Computed values

Formula	Space group	Functional	Remark	Formation energy per atom [eV/atom]
SmSF	P4/nmm, tetragonal	DFT-r2SCAN	-	-3.12
Ta3Nb3Ga2N2	Cm, monoclinic	DFT-HSE06	-	-0.78
Mn2Pt5Zn	Pbam	MACE-MPA-0 (machine-learned potential)	-	-0.45
Rb3K3Cd6AsP5	P31m, trigonal	DFT-PBEsol	-	-0.34
Pt2Co3Rh5Ni6	Fmm2, orthorhombic	DFT-PBEsol	-	0.04
Ca6SnSiO2	Pmma, orthorhombic	DFT-r2SCAN	-	-1.73
GaAlIn4P3Sb3	Pmm2, orthorhombic	TM	-	-0.12
Li2CdGe	Fm-3m, cubic	PET-MAD-S 1.6 (machine-learned potential)	-	-0.26
AuCu8	I4/mmm, tetragonal	MS-B86bl	doubtful: it includes the strain energy of another functional's geometry	-0.02
SrRhZnIn	R3m	DFT-HSE06	doubtful: it includes the strain energy of another functional's geometry	-0.44
Mg2ZrTiO6	R3, rhombohedral	TPSS	doubtful: it includes the strain energy of another functional's geometry	-3.08
LaAlGe2	Cmcm, orthorhombic	BEEF-vdW	doubtful: it includes the strain energy of another functional's geometry	-0.48
Nb2V3Al	P63/mmc	PET-MAD-S 1.6 (machine-learned potential)	-	-0.14
BeZn3Te4	I-42m, tetragonal	r2SCAN+D3(BJ)	-	-0.50
MoSi3C4	Pmm2, orthorhombic	DFT-r2SCAN	-	0.05
TaIrGe	P-43m	optPBE-vdW	doubtful: it includes the strain energy of another functional's geometry	-0.31
Ag4C4N4Te3S	Pm, monoclinic	DFT-PBEsol	-	0.39
Pd4Si	Fdd2, orthorhombic	r2SCAN+D3(BJ)-ATM	-	-0.42
SnGe2	I41/amd, tetragonal	DFT-PBEsol	-	0.05
V5Ru2Fe	I4/mmm, tetragonal	DFT-PBEsol	-	-0.27
ScAsTe	Pnma, orthorhombic	vdW-DF3-opt2	doubtful: it includes the strain energy of another functional's geometry	-1.03
NiRhCo8Pt	Cm, monoclinic	DFT-r2SCAN	-	-0.04
BaMn2C2	I4/mmm, tetragonal	DFT-r2SCAN	doubtful: it includes the strain energy of another functional's geometry	-0.07
Na2Li2CaBi2	R-3m	r2SCAN+SOC	doubtful: it includes the strain energy of another functional's geometry	-0.69
BaLaBi	I4/mmm, tetragonal	MS-PBEl	doubtful: it includes the strain energy of another functional's geometry	-0.82
Bi5As3Te6	Pm, monoclinic	PET-OMat-S+D3(BJ) (machine-learned potential)	-	-0.05
LuSc3Nb4Si4	I4mm	DFT-r2SCAN	-	-0.69
TaTi2C3	P-3m1	SevenNet-0 (machine-learned potential)	-	-0.87
Co2Pt5Ni3	C2/m, monoclinic	PET-OMat-S (machine-learned potential)	-	-0.10
MnW3Fe2B4	Amm2, orthorhombic	DFT-r2SCAN	doubtful: it includes the strain energy of another functional's geometry	-0.34
NbPtGe	Pnma	PET-OMat-S (machine-learned potential)	-	-0.55
CoNiCuAl2	P3m1, trigonal	r2SCAN-L	doubtful: it includes the strain energy of another functional's geometry	-0.26